| Compound | Case | Method | on-site magnetic moment of Fe in the -1 charge state, integrated over the PAW sphere [Bohr magnetons] | on-site magnetic moment of Fe in the -2 charge state, integrated over the PAW sphere [Bohr magnetons] |
|---|---|---|---|---|
| 2H-molybdenum(IV) selenide | Fe incorporated on the Mo sublattice | r²SCAN+rVV10 | 2.61 | 2.84 |